{"formula": "otherwise H-covered Si(111)", "case": "band of the rock of GeH3 bonded to Si (mixed with the motion of the slab's own bonds; 2 modes per cell) at the reacting site after the step GeH4(g) → GeH3* + H* (at two neighbouring top atoms (bare Si and bare Si)), 1.2 nm² cell", "xc": "PBEsol", "remark": "the product may have lower forms; less sure, as it couples to atoms that were held", "harmonic freq. (intensity-weighted avg.) [cm^-1]": 452}